Computed values

Q: What does DFT-HSE06 give for a slab model of the (10-10) surface of KCoCl3 (about 12 Å thick (on the ordered crystal's own axes), with Rb for the outermost K)?
A: The maximum local spin moment is 2.668 Bohr magnetons.

Q: What does HSE12s give for the rutile VO2(110) surface (6.4 Å film)?
A: The maximum local spin moment is 0.868 Bohr magnetons.

Q: What does PBEsol+SOC give for MnN4H8Cl2 (C2/m)?
A: The maximum local spin moment is 4.445 Bohr magnetons and the max. abs. orbital moment on a single atom is 0.002 Bohr magnetons.

Q: What does HISS give for rhombohedral HfZrVTe6 (R3, #146)?
A: The maximum local spin moment is 2.050 Bohr magnetons.